Calculations on a rearranged form of amorphous SiO2 with free OH, after adsorbing 5.5 HCl per nm² (1.45 nm² cell) with r²SCAN+rVV10 (remark: a rebuilt layer, which a real surface needn't reach; from a provisional projection; one patch of a glass that a learned potential made) yield an ICOHP(H-O), mean for added H bonded to 1 O of -8.55 eV and an average covalent bond order ICOBI between H and O for newly added H bonded to 1 O of 0.69.
Calculations on the reaction [C4H9S]* + HfI4 → I* + [C4H9S]HfI3 at a full inhibitor layer of butanethiol (bound by BuSH + OH* → C4H9S* + H2O; 3.3 per nm²) on a-HfO2 with a surface OH coverage of 6.7 per nm² (1.19 nm² supercell, gas pressure 10 Pa) with transition-state theory on r²SCAN+rVV10 (remark: not checked against measurements; from a constrained structure, not a true saddle; in the adsorbed product the ligand only bridges to the surface; one patch of a glass that a learned potential made; with estimated vibrations) yield a log10 of the net rate per site in s⁻¹ at 150 °C, for this reaction in the absence of competing ones of 3.8, a log10 of the net rate per site in s⁻¹ at 250 °C, for this reaction in the absence of competing ones of 3.1 and a log10 of the net rate per site in s⁻¹ at 350 °C, for this reaction in the absence of competing ones of 2.3.
Calculations on polar orthorhombic (Pca21) ZrO2 with Y on 6.25% of the cation sites and Nb on 6.25% of the cation sites (no applied stress, one quasirandom Zr28Y2Nb2O64 supercell, single-domain homogeneous reversal by way of the T phase (P4_2/nmc)) with HSE06 on r²SCAN+rVV10 geometries (remark: not checked against measurements; probably an upper bound) yield a polarization reversal barrier of 28.5 meV per formula unit.
With LAK on r²SCAN geometries, we obtain for an O atom (bonded to 2 In and 2 Zn; 2.97 Å from the defect) at an O vacancy (charge 0; the missing O was bonded to 2 In, 1 Ga and 1 Zn; nearest metals In at 1.7 Å, Zn at 1.9 Å, In at 2.5 Å, Ga at 2.6 Å and Zn at 3.5 Å) in amorphous In-Ga-Zn-O (In:Ga:Zn = 4:2:3) (remark: such values missed their lab check; a learned potential made the glass; it may ionize in a larger cell) an electric quadrupole coupling constant C_Q of the O-17 nucleus of -2.24 MHz.
Calculations on the reaction Ru(EtCp)(dmpd)* → Ru(CH3C(CH)CHC(CH2)CH3)(EtCp)* + H* on Ru(0001) precovered with 0.6 dmpd per nm² (1.59 nm² cell, dmpd: 2,4-dimethylpentadienyl) with optB88-vdW//rev-vdW-DF2 (remark: the same calculation in rev-vdW-DF2 missed its lab check on clean surfaces' barriers; it binds differently on the clean surface) yield a change in transition-state energy from the clean surface, with both energies relative to the gas of 0.29 eV.
Calculations on gaseous 1,2,4,5-C6H2F4 (name: 1,2,4,5-tetrafluorobenzene) with ωB97X-D3(BJ) yield a r(C–F) of 1.338 Å, a carbon-carbon bond distance of 1.383 Å and a r(C–H) of 1.083 Å.
Calculations on an m-Hf0.5Zr0.5O2 (001) slab in vacuum (P21/c, 6 cation layers) (Hf/Zr/Hf/Zr plane sequence, 1 substitutional NH on O sites per side per 27 Å² cell) with r²SCAN+rVV10 (remark: not checked against measurements) yield a surface energy (mean of both faces, relative to the crystal and free NH3 and H2O at 0 K) of 2.6 J/m^2, a formation energy relative to bulk monoclinic P21/c and gas-phase NH3 and H2O at 0 K of 713.1 meV per cation, an energy of the parent bulk crystal relative to the bulk monoclinic (P21/c) phase of 0.4 meV per cation and a reaction energy ΔE per replacement of O with NH on the pristine film, consuming NH3 and releasing H2O (negative if favourable) of 1.081 eV.
Calculations on F on O's site next to a vacancy of Ga in beta-Ga2O3 (C2/m) (charge -1, spin 1/2, on the Ga site with 4 O at a mean 1.84 Å and the O site with 3 Ga at a mean 1.91 Å, about Cs symmetry, nucleus: Ga with 6 O at 1.91 to 2.09 Å, 1.97 Å from the atom with the most spin, mean of 2 alike) with PBEsol on HSE06 geometries (remark: the isotropic part lacks core polarization) yield a ⁶⁹Ga isotropic hyperfine coupling of -91.5 MHz and a ⁶⁹Ga anisotropic hyperfine parameter b (A∥ = a + 2b) of -0.43 MHz.
Calculations on O-site vacancy in 1:2 In:Ga amorphous oxide (cation atomic ratio) (180-atom model no. 7) with HSE06 (relaxed in HSE06) (remark: a learned potential made the glass; not checked against measurements) yield an effective long-range hopping barrier with the deepest site as energy zero, charge +2 of 2.09 eV.
Calculations on fluorine incorporated on the oxygen sublattice in rhombohedral BTO (R3m) with r2SCAN yield a fluorine Bader net charge at a total defect charge of +1 of -0.84 e.
Calculations on an O atom (bonded to 4 Zn; 2.87 Å from the defect) at an O vacancy (charge 0; the missing O was bonded to 4 Zn; nearest metals Zn at 1.5 Å, Zn at 1.7 Å, Zn at 2.0 Å, Zn at 2.1 Å and Zn at 2.8 Å) in amorphous Ga-Zn mixed oxide with a molar Ga-to-Zn ratio of 1:5 with r2SCAN (remark: not checked against measurements; a learned potential made the glass; with the core hole its sign may differ) yield an O 1s binding energy shift in the initial-state approximation, relative to the O mean in the pristine film of 0.45 eV and an initial-state O 1s core-level binding energy shift relative to the same atom in the defect-free structure of 0.05 eV.
With scalar-relativistic CCSD(T), we obtain for the Ru + Pb system (two neutral atoms in free space) (lowest electronic state found, classical scattering, repulsive part of the potential, vs. center-of-mass energy) (remark: not checked against measurements; a point of its curve is missing; less sure, as one determinant describes the pair poorly) a momentum-transfer cross section at 100 eV of 5.69 Å², a momentum-transfer cross section at 300 eV of 3.71 Å², a momentum-transfer cross section at 1000 eV of 2.12 Å² and a momentum-transfer cross section at 3000 eV of 1.19 Å².
Calculations on bond scission in a free TiH3(SH) molecule to form TiH3 and SH with ωB97M-V//ωB97X-D3(BJ) (remark: not checked against measurements) yield a bond dissociation energy at 0 K of 3.10 eV.
Calculations on an H atom (neighbours Ga at 1.57 Å (which has 3 O), In at 2.10 Å (5 O); nearest O at 2.56 and 2.56 Å) at an O vacancy holding one H (charge 0; as H on metal; the missing O was bonded to 1 In and 2 Ga; nearest metals Ga at 1.8 Å, In at 2.1 Å, Ga at 2.7 Å, Ga at 3.5 Å and Ga at 3.6 Å) in amorphous In-Ga mixed oxide with a molar In-to-Ga ratio of 1:5 with HSE06 on r²SCAN geometries (remark: a learned potential made the glass; it may ionize in a larger cell; this form is never the stable one in HSE06) yield a Ns↑ − Ns↓ in the atom's PAW sphere of 0.003 electrons.
With r2SCAN, we obtain for wz-AlN with a cation-site Sb concentration of 4.17% (stress-free, Al46Sb2N48 SQS supercell, one configuration) a static dielectric constant in the c-plane, strain-clamped of 8.45 and a clamped static relative permittivity along the c axis of 10.95.
With r²SCAN+rVV10, we obtain for the etch step (*Si)2(*SiF)GeF + F(g) → (*Si)2GeF2 + *SiF• (F• breaking the Ge-Si dimer bond, from the Ge side) on F-terminated Si0.5Ge0.5(100)-(2×1) surface with one F per dimer atom (1.22 nm² cell, Ge site starting with one 1.74 Å bond to F and 2.40, 2.41 and 2.46 Å bonds to Si) (remark: its electronic state is in doubt; one random arrangement of the alloy) a ZPE correction to Ea, referenced to the start of the path of -0.01 eV and a zero-point energy correction to the transition-state energy, relative to the separated reactants of 0.03 eV.
With rev-vdW-DF2, we obtain for CHC(CF3)O on the (111) surface of iridium (remark: this method missed its lab check) a formation energy w.r.t. CH4(g) + H2O(g) + HF(g) + H2(g) of 4.53 eV.
With r²SCAN+rVV10, we obtain for the etch step (*N)2(*NH)SiF + H(g) → (*N)2SiF• + *NH2 (H• breaking the Si-N back bond (to *NH), from the N side) on β-Si3N4(0001) passivated by 6.0 NH2 and 6.0 NH per nm² (lateral cell area of 1.50 nm²) (remark: not checked against measurements) an initial-state adsorption energy E_ads (negative values indicate binding) of -0.15 eV.
With HSE06 ΔSCF on r²SCAN+rVV10 geometries, we obtain for an O atom (in C3H5O2; bonded to C; accepting an H bond from O) of reacted EtCOOH (split into C3H5O2 (on Al) and H (on O)) on bare α-Al2O3 (0001) substrate (coverage 0.73 × 10¹⁴ cm⁻²) (remark: not checked against measurements; other products may be lower) a core-level O 1s binding-energy shift (relative to O bonded to C in gaseous EtCOOH) of -1.08 eV.
Calculations on the aqueous cleavage of the Nb-N bond of NbO(OH)2-NHNbO(OH)2 (a cluster model of the oxidised surface of a nitride of Nb) by HF (3 further explicit waters, etchant at 1 mol/L, a path on which the metal first binds the new group) with r²SCAN-D4/SMD//B3LYP-D4 (remark: this method missed its lab check; in ωB97M-V/SMD it lies below a neighboring minimum, so is no barrier from that side; the vibrations don't confirm a saddle; includes the metal's uptake of water; the metal may hold too few waters; forms with a further bridge, which can be much lower, were left out) yield a free energy of TS1 (Nb–F formation with H transfer) relative to the isolated reactants at 25 °C of -44.5 kJ mol⁻¹.
With r²SCAN+rVV10, we obtain for a single Au adatom on the Ti(0001) surface (remark: this method missed its lab check on barriers) an adatom migration barrier for hopping in the most favorable direction of 0.097 eV.
Calculations on a Ga atom (bonded to 4 O; 3.19 Å from the defect) at an O vacancy holding one H (charge +1; as H on metal; the missing O was bonded to 1 In, 1 Ga and 1 Zn; nearest metals Ga at 2.0 Å, In at 2.3 Å, Zn at 2.5 Å, Ga at 2.8 Å and Ga at 3.2 Å) in InGaZnO4 (amorphous) with r2SCAN (remark: such values missed their lab check; a learned potential made the glass) yield a nuclear quadrupole coupling constant C_Q of ⁷¹Ga of -19.4 MHz and an electric-field-gradient (EFG) asymmetry η of 0.68.
Calculations on solid Hf(C7H13N2)2(NMe2)2 (C7H13N2 has SMILES CN=C(C)C=C(C)[N-]C) (P21/c molecular solid, 4 f.u. in each primitive cell, hypothetical packing borrowed from the analogous zirconium compound) with rev-vdW-DF2 (remark: this method missed its lab check on differences between like compounds; this functional's sublimation energies depend on the pseudopotentials) yield a sublimation energy excluding zero-point and thermal contributions of 136.9 kJ mol⁻¹, a ΔH_sub(298 K) estimated as ΔE_static − 2RT of 132.0 kJ mol⁻¹, an energy required to separate the crystal into isolated molecules frozen at their crystal geometry of 141.9 kJ mol⁻¹ and a single-molecule energy change on optimisation in vacuo from the solid-state geometry of -4.9 kJ mol⁻¹.
Calculations on the gas-phase reaction SnH3(NiPr2) → SnH3(NHiPr) + propene with ωB97M(2)//PBE0-D3(BJ) (remark: not checked against measurements) yield an enthalpy of reaction at 298 K of 64.6 kJ mol⁻¹.